First-principles data

La6Ru2Pd (space group C2/m) by r²SCAN → formation energy per atom -0.37 eV atom⁻¹